DFT results

Sr2SnO4 (distrontium stannate) [Cmce], biaxially strained by -3% in the (100) plane, cell otherwise fixed by r2SCAN meta-GGA → lowest optical phonon at the zone centre (negative if imaginary) 35.57 cm⁻¹
Te4TiZr [P2/m] by HSE06+D3(BJ) → lowest optical phonon at the zone centre (negative if imaginary) 67.58 cm⁻¹
S4SeZn5 [Imm2] by r2SCAN meta-GGA → lowest optical phonon at the zone centre (negative if imaginary) 62.30 cm⁻¹, mean lattice thermal conductivity at 300 K 19.53 W/(m K), mean lattice thermal conductivity at 300 K with a single isotope of each element 20.63 W/(m K)
PtSe6SnTi [P3m1], biaxially strained by +3.6% in the (0001) plane, cell otherwise fixed by r2SCAN+D3(BJ) → lowest optical phonon at the zone centre (negative if imaginary) 16.68 cm⁻¹